First-principles data

- TaV3Cu4 (Pmm2): MS0 DOS within ~0.2 eV of EF 0.511 states/eV per atom
- Mn2Co4AlSi (R-3m): DFT (PBEsol) isotropic aggregate VS 3.941 km/s, θD from elastic constants 589.2 K
- CoNiAuAgSn4 (No. 8): PET-OMat-S (machine-learned potential) cell volume per atom 20.2 Å^3/atom
- Zr3Ti3CoSeS (No. 174): PBEsol+DMFT calculated band gap 0.00 eV
- MgCd2Te3 (No. 8), Cm-ordered: PET-OMat-S (machine-learned potential) ΔEf -0.60 eV/atom
- NbP6O12 (R-3), +2.4% biaxial strain in the (0001) plane: r2SCAN+D3(BJ) cell volume per atom 15.0 Å^3/atom
- AlB3N3P (Amm2): DFT (r2SCAN) cell volume per atom 8.6 Å^3/atom
- SrCaFePbO6 (No. 216): hybrid DFT (HSE06) calculated band gap 0.00 eV
- C2H6Cd (No. 14), pressure: 6 GPa: PET-OMAD-S+D3(BJ) (machine-learned potential) (remark: doubtful: it relaxed to a cell whose proportions differ from the given one's by over 8%; without LO-TO splitting) highest phonon wavenumber at q = 0 (without LO–TO splitting) 3130 1/cm
- Sc4Pt2PdNi (No. 166), pressure: 8 GPa: DFT (r2SCAN) relative volume variation -5.113 %
- MgTe (No. 216), -1.5% [111] uniaxial strain: hybrid DFT (HSE06) strong-absorption edge at α = 10 × 10⁴ cm⁻¹ 4.284 eV, optical reflectance for 589 nm light 16.36 %, refractive index at 589 nm 2.359, imaginary part of the refractive index at 589 nm 0.000, refractive index at 193 nm 2.037, imaginary part of the refractive index at 193 nm 1.660
- 2H-NbSe2 (P63/mmc): r2SCAN+D3(BJ) (remark: doubtful: a label or description may not fit the structure that was computed) ΔEf -0.98 eV/atom